First-principles data

At the r2SCAN+U level, lithium manganese gallium oxide (LiMn2GaO6) in P31c, #159 shows an enthalpy of formation of -2.00 eV/atom.